[hybrid DFT (HSE06)] orthorhombic Sc3Se2S (001) [Immm], thickness t = 5.7 Å: calculated band gap = 0.00 eV
[DFT (r2SCAN)] LuCoH3 [Cmcm]: lattice constant a = 3.543 Å, lattice constant b = 10.79 Å, lattice constant c = 4.422 Å, density = 9.309 g/cm³, mean distance to the nearest neighbour = 1.721 Å, shortest distance between two atoms = 1.547 Å